Computed values

Crystal & System & Theory & Remark & Result \\
\hline
the intermediate in the aqueous cleavage of the Si-H bond of SiH(GeH3)2-H (a cluster model of SiGe) by HF & 3 further explicit waters, etchant at 1 mol/L, associative path; at this point: adduct & ωB97M-V/SMD//B3LYP-D4 & - & Si-H Wiberg bond order (bond to the leaving group) 0.91; partial charge on the central Si from IAO population analysis 0.60 e; IAO charge on the leaving H -0.16 e; Si-F Wiberg bond order (new bond) 0.30 \\
intermediate in the aqueous cleavage of the Si-H bond of SiH2(GeH3)-H (a cluster model of SiGe) by F⁻ & 3 further explicit waters, etchant at 1 mol/L, associative path; at this point: adduct & ωB97M-V/SMD//B3LYP-D4 & - & Si-H Wiberg bond order (bond to the leaving group) 0.91; partial charge on the central Si from IAO population analysis 0.69 e; IAO charge on the leaving H -0.18 e; Si-F Wiberg bond order (new bond) 0.29 \\
first transition state in the aqueous cleavage of the Si-H bond of Si(OSiH3)(SiH3)(OH)-H (a cluster model of silicon with oxygen) by HF & 3 further explicit waters, etchant at 1 mol/L, associative path; at this point: Si-F forms and 3 H transfers & ωB97M-V/SMD//B3LYP-D4 & - & Si-H Wiberg bond order (bond to the leaving group) 0.86; partial charge on the central Si from IAO population analysis 1.26 e; IAO charge on the leaving H -0.21 e; Wiberg bond index of the forming Si–F bond 0.32 \\
intermediate in the aqueous cleavage of the Si-H bond of Si(OSiH3)(SiH3)(OH)-H (a cluster model of silicon with oxygen) by water & 3 further explicit waters, in pure water, associative path; at this point: adduct & ωB97M-V/SMD//B3LYP-D4 & - & Si-H Wiberg bond order (bond to the leaving group) 0.83; partial charge on the central Si from IAO population analysis 1.24 e; IAO charge on the leaving H -0.23 e \\
first transition state in the aqueous cleavage of the Si-H bond of SiH(SiH3)2-H (a cluster model of silicon) by OH⁻ & 4 further explicit waters, etchant at 1 mol/L, associative path; at this point: Si-O forms & ωB97M-V/SMD//B3LYP-D4 & - & Si-H Wiberg bond order (bond to the leaving group) 0.82; partial charge on the central Si from IAO population analysis 0.32 e; IAO charge on the leaving H -0.25 e; Wiberg bond index of the forming Si–O bond 0.21 \\
the second transition state in the aqueous cleavage of the Si-H bond of Si(SiH3)3-H (a cluster model of silicon) by NH2O⁻ & 3 further explicit waters, etchant at 1 mol/L, associative path; at this point: Si-H breaks and H transfer & ωB97M-V/SMD//B3LYP-D4 & - & Si-H Wiberg bond order (bond to the leaving group) 0.12; partial charge on the central Si from IAO population analysis 0.43 e; IAO charge on the leaving H -0.25 e \\
the intermediate in the aqueous cleavage of the Si-H bond of Si(SiH3)(CH3)(OH)-H (a cluster model of silicon with carbon) by OH⁻ & 3 further explicit waters, etchant at 1 mol/L, associative path; at this point: adduct & ωB97M-V/SMD//B3LYP-D4 & - & Si-H Wiberg bond order (bond to the leaving group) 0.87; partial charge on the central Si from IAO population analysis 1.07 e; IAO charge on the leaving H -0.21 e \\
the intermediate in the aqueous oxidation of the Si-H bond of Si(SiH3)(OH)2-H (a cluster model of silicon) by HO2⁻ & 3 further explicit waters, etchant at 1 mol/L, multistep oxidation; at this point: adduct & ωB97M-V/SMD//B3LYP-D4 & - & Si-H Wiberg bond order (bond to the leaving group) 0.73; partial charge on the central Si from IAO population analysis 1.27 e; IAO charge on the leaving H -0.31 e \\
first transition state in the aqueous cleavage of the Si-H bond of Si(SiH3)3-H (a cluster model of silicon) by water (helped by ethylenediamine) & 3 further explicit waters, etchant at 1 mol/L, associative path; at this point: Si-O forms & ωB97M-V/SMD//B3LYP-D4 & - & Si-H Wiberg bond order (bond to the leaving group) 0.93; partial charge on the central Si from IAO population analysis 0.18 e; IAO charge on the leaving H -0.13 e; Wiberg bond index of the forming Si–O bond 0.17 \\
intermediate in the aqueous cleavage of the Si-H bond of SiH(SiH3)2-H (a cluster model of silicon) by NH2O⁻ & 3 further explicit waters, etchant at 1 mol/L, associative path; at this point: adduct & ωB97M-V/SMD//B3LYP-D4 & - & Si-H Wiberg bond order (bond to the leaving group) 0.90; partial charge on the central Si from IAO population analysis 0.37 e; IAO charge on the leaving H -0.17 e; Si-O Wiberg bond order (new bond) 0.33 \\
intermediate in the aqueous cleavage of the Si-H bond of SiH(GeH3)F-H (a cluster model of SiGe) by water & 3 further explicit waters, in pure water, associative path; at this point: adduct & ωB97M-V/SMD//B3LYP-D4 & - & Si-H Wiberg bond order (bond to the leaving group) 0.89; partial charge on the central Si from IAO population analysis 0.97 e; IAO charge on the leaving H -0.21 e; Si-O Wiberg bond order (new bond) 0.46 \\
first transition state in the aqueous cleavage of the Si-H bond of Si-H on the dimer of a nine-atom cage cut from Si(100) and capped with H (a cluster model of silicon) by HF2⁻ & 3 further explicit waters, etchant at 1 mol/L, associative path; at this point: Si-F forms & ωB97M-V/SMD//B3LYP-D4 & - & Si-H Wiberg bond order (bond to the leaving group) 0.94; partial charge on the central Si from IAO population analysis 0.22 e; IAO charge on the leaving H -0.10 e; Wiberg bond index of the forming Si–F bond 0.13 \\
intermediate in the aqueous cleavage of the Si-H bond of Si(BH3⁻)(SiH3)(OH)-H (a cluster model of silicon with boron) by HF & 3 further explicit waters, etchant at 1 mol/L, associative path; at this point: adduct & ωB97M-V/SMD//B3LYP-D4 & - & Si-H Wiberg bond order (bond to the leaving group) 0.78; partial charge on the central Si from IAO population analysis 0.86 e; IAO charge on the leaving H -0.29 e; Si-F Wiberg bond order (new bond) 0.32 \\
the intermediate in the aqueous cleavage of the Si-H bond of Si(OSiH3)(SiH3)2-H (a cluster model of silicon's native oxide) by HF2⁻ & 3 further explicit waters, etchant at 1 mol/L, associative path; at this point: adduct & ωB97M-V/SMD//B3LYP-D4 & - & Si-H Wiberg bond order (bond to the leaving group) 0.92; partial charge on the central Si from IAO population analysis 0.66 e; IAO charge on the leaving H -0.14 e; Si-F Wiberg bond order (new bond) 0.15 \\
intermediate in the aqueous oxidation of the Si-H bond of Si(OH)-H on an edge of a ten-atom cage cut from silicon and capped with H, as on a (100) face (a cluster model of silicon) by HO2⁻ & 3 further explicit waters, etchant at 1 mol/L, multistep oxidation; at this point: adduct & ωB97M-V/SMD//B3LYP-D4 & - & Si-H Wiberg bond order (bond to the leaving group) 0.75; partial charge on the central Si from IAO population analysis 0.86 e; IAO charge on the leaving H -0.28 e \\
third transition state in the aqueous cleavage of the Si-H bond of Si(SiH3)F2-H (a cluster model of silicon) by HF2⁻ & 3 further explicit waters, etchant at 1 mol/L, associative path; at this point: Si-H breaks and H transfer & ωB97M-V/SMD//B3LYP-D4 & - & Si-H Wiberg bond order (bond to the leaving group) 0.39; partial charge on the central Si from IAO population analysis 1.57 e; IAO charge on the leaving H -0.28 e \\
the first transition state in the aqueous oxidation of the Si-H bond of Si(SiH3)(NH2)(OH)-H (a cluster model of silicon with nitrogen) by peracetic acid & 3 further explicit waters, etchant at 1 mol/L, multistep oxidation; at this point: Si-O forms & ωB97M-V/SMD//B3LYP-D4 & - & Si-H Wiberg bond order (bond to the leaving group) 0.83; partial charge on the central Si from IAO population analysis 1.14 e; IAO charge on the leaving H -0.23 e; Wiberg bond index of the forming Si–O bond 0.23 \\
intermediate in the aqueous oxidation of the Si-H bond of Si(SiH3)(OH)2-H (a cluster model of silicon) by H2O2 & 3 further explicit waters, etchant at 1 mol/L, multistep oxidation; at this point: adduct & ωB97M-V/SMD//B3LYP-D4 & - & Si-H Wiberg bond order (bond to the leaving group) 0.82; partial charge on the central Si from IAO population analysis 1.25 e; IAO charge on the leaving H -0.25 e \\
SiH(GeH$_{3}$)$_{2}$-H dissolved in H2O & before any attack on the bond shown by the dash & ωB97M-V/SMD//B3LYP-D4 & - & Si-H Wiberg bond order (bond to the leaving group) 0.96; partial charge on the central Si from IAO population analysis 0.28 e; IAO charge on the leaving H -0.12 e; HOMO eigenvalue -9.557 eV; lowest virtual orbital energy ε$_{L}$ (possibly a diffuse state) 1.316 eV \\
intermediate in the aqueous cleavage of the Si-H bond of Si(SiH3)(CH3)(OH)-H (a cluster model of silicon with carbon) by HF & 3 further explicit waters, etchant at 1 mol/L, associative path; at this point: adduct & ωB97M-V/SMD//B3LYP-D4 & - & Si-H Wiberg bond order (bond to the leaving group) 0.89; partial charge on the central Si from IAO population analysis 1.10 e; IAO charge on the leaving H -0.20 e; Si-F Wiberg bond order (new bond) 0.32 \\
second transition state in the aqueous cleavage of the Si-H bond of Si(NH2)3-H (a cluster model of hydrogen-rich nitride or polysilazane) by water & 3 further explicit waters, in pure water, associative path; at this point: Si-O forms and 2 H transfers & ωB97M-V/SMD//B3LYP-D4 & - & Si-H Wiberg bond order (bond to the leaving group) 0.80; partial charge on the central Si from IAO population analysis 1.51 e; IAO charge on the leaving H -0.26 e; Wiberg bond index of the forming Si–O bond 0.21 \\
second transition state in the aqueous oxidation of the Si-H bond of SiH(SiH3)2-H (a cluster model of silicon) by HO2⁻ & 3 further explicit waters, etchant at 1 mol/L, multistep oxidation; at this point: H-O forms, Si-H breaks, O-O breaks and H transfer & ωB97M-V/SMD//B3LYP-D4 & probably too high, as this functional overestimates saddles with a long O-O bond & Si-H Wiberg bond order (bond to the leaving group) 0.50; partial charge on the central Si from IAO population analysis 0.51 e; IAO charge on the leaving H -0.17 e \\
first transition state in the aqueous cleavage of the Si-H bond of Si(BH3⁻)(SiH3)(OH)-H (a cluster model of silicon with boron) by HF & 3 further explicit waters, etchant at 1 mol/L, associative path; at this point: Si-F forms and H transfer & ωB97M-V/SMD//B3LYP-D4 & - & Si-H Wiberg bond order (bond to the leaving group) 0.80; partial charge on the central Si from IAO population analysis 0.84 e; IAO charge on the leaving H -0.28 e; Wiberg bond index of the forming Si–F bond 0.28 \\
intermediate in the aqueous cleavage of the Si-H bond of Si(OSiH3)3-H (a cluster model of silicon's native oxide) by NH3 & 3 further explicit waters, etchant at 1 mol/L, associative path; at this point: adduct & ωB97M-V/SMD//B3LYP-D4 & - & Si-H Wiberg bond order (bond to the leaving group) 0.78; partial charge on the central Si from IAO population analysis 1.54 e; IAO charge on the leaving H -0.27 e; Si-N Wiberg bond order (new bond) 0.42 \\